PET-OMat-S (machine-learned potential) predicts that MnNi6Cd (P-6m2, #187) (remark: without LO-TO splitting) has a highest optical phonon frequency at Γ of 275 cm⁻¹.

PET-OMat-S (machine-learned potential) predicts that Cd4Zn4Se7Te (Pmm2, #25) (remark: without LO-TO splitting) has a highest optical phonon frequency at Γ of 207 cm⁻¹.

PBEsol predicts that UNi2Si2 (P4/nmm, #129) (remark: without LO-TO splitting) has a highest optical phonon frequency at Γ of 403 cm⁻¹.

PET-OMat-S (machine-learned potential) gives Ta5Nb3 (Im-3m, #229) (remark: without LO-TO splitting) a highest optical phonon frequency at Γ of 187 cm⁻¹.